Simulation summary

- CoPtNi₆ (P6̄m2, #187): DFT-PBEsol formation energy per atom 0.01 eV per atom